Task: estimate the LDA result for MgHgZn2S4 (Pm) (remark: doubtful: it includes the strain energy of another functional's geometry).
Answer: excess enthalpy over a mechanical mixture of R3m HgZnS2 and R3m MgZnS2 -1.928 meV per atom